DFT results

formula; case; functional; remark; result
decomposition of adsorbed Zn(C2H5)2 to adsorbed Zn(C2H5) and adsorbed C2H5 on Mo(110) with 5.3 preadsorbed I atoms per nm²; 1.12 nm² cell; RPBE//rev-vdW-DF2; -; "energy of the transition state relative to the gas-phase reactant 0.99 eV; energy of the transition state less that on the clean surface, both relative to the gas 1.52 eV"
reaction RuCp2* → Ru(cyclo[CCHCHCHCH])(Cp)* + H* on Ru(10-15) precovered with 8.9 CO per nm²; 1.69 nm² cell; optB88-vdW//rev-vdW-DF2; "the same calculation in rev-vdW-DF2 missed its lab check on clean surfaces' barriers; any barrier to entering the layer is left out"; energy of the transition state relative to the gas-phase reactant -0.51 eV